cubic BaSnO3 [Pm-3m], neutral Li interstitial, 35-atom cell by PBE+D3(BJ) => calculated width of the largest electronic gap close to E$_{F}$ 0.720 eV, calculated HOMO-LUMO gap 0.000 eV [experiment: undoped BaSnO3 (Pm-3m): band gap = 3.0 eV]
ordered AlP$_{0.5}$As$_{0.5}$ [R3m], Sn-on-Al substitution (next to 3 As and 1 P), 1/16 substitution by PW91 => calculated width of the largest electronic gap close to E$_{F}$ 1.072 eV, calculated HOMO-LUMO gap 0.000 eV
α-NaS [P$\bar{6}$2m] by WC => calculated width of the largest electronic gap close to E$_{F}$ 0.717 eV, calculated HOMO-LUMO gap 0.717 eV
MgH$_{4}$O$_{2}$Cl$_{2}$ [C2/m], neutral H-site vacancy, supercell of 36 atoms by PBE => calculated width of the largest electronic gap close to E$_{F}$ 3.929 eV, calculated HOMO-LUMO gap 1.318 eV
Ge3SiO8 [Pmmm] by PBE+D3 => calculated width of the largest electronic gap close to E$_{F}$ 2.139 eV, calculated HOMO-LUMO gap 2.139 eV
ordered In$_{0.125}$Ga$_{0.875}$Se [Pm] by LDA => calculated width of the largest electronic gap close to E$_{F}$ 0.496 eV, calculated HOMO-LUMO gap 0.496 eV
Na$_{3}$ClI$_{2}$ [P$\bar{3}$m1], neutral Na interstitial, supercell of 24 atoms by LDA => calculated width of the largest electronic gap close to E$_{F}$ 2.984 eV, calculated HOMO-LUMO gap 0.000 eV
ordered MgSn$_{0.5}$Ge$_{0.5}$O$_{3}$ [R3] by HSE06@PBE => calculated width of the largest electronic gap close to E$_{F}$ 4.888 eV, calculated HOMO-LUMO gap 4.888 eV